DFT results

Na2GaH5 [#141]
functional: r²SCAN+rVV10
net magnetization: 0.00 μB per atom